We ran r2SCAN on bulk ZnO (P63mc) in which selenium occupies 2.78% of the oxygen positions (impurity density 1.2×10²¹ cm⁻³) (periodically repeated neutral impurity with 3m point symmetry, at the pure host's r2SCAN lattice constants) (remark: not checked against measurements) and found that its average first-shell distance around selenium is 2.319 Å, its minimum nearest-neighbor bond length d_min of Se is 2.311 Å, its maximum nearest-neighbour distance of Se is 2.342 Å, its displacement Δr of Se relative to the host lattice site is 0.06 Å and its average first-shell distance around the replaced atom in the undoped lattice is 1.973 Å.
When SnO2 (P42/mnm) with Se on 2.08% of the O sites (1.1×10²¹ cm⁻³) (periodic array of neutral dopants, at the undoped r2SCAN lattice, site symmetry m) is calculated with r2SCAN (remark: not checked against measurements; another form is close in energy, and other methods may prefer it), the average first-shell distance around selenium is 2.408 Å, the minimum nearest-neighbor bond length d_min of Se is 2.374 Å, the maximum nearest-neighbour distance of Se is 2.425 Å, the displacement Δr of Se relative to the host lattice site is 0.62 Å, the average first-shell distance around the replaced atom in the undoped lattice is 2.064 Å and the average linear lattice expansion if the cell were free to relax is 0.646 %.
We ran r2SCAN on bulk GaN (P63mc) in which selenium occupies 2.78% of the nitrogen positions (impurity density 1.2×10²¹ cm⁻³) (periodically repeated neutral impurity with 3m point symmetry, at the pure host's r2SCAN lattice constants) (remark: not checked against measurements) and found that its average first-shell distance around selenium is 2.309 Å, its minimum nearest-neighbor bond length d_min of Se is 2.302 Å, its maximum nearest-neighbour distance of Se is 2.330 Å, its displacement Δr of Se relative to the host lattice site is 0.05 Å and its average first-shell distance around the replaced atom in the undoped lattice is 1.948 Å.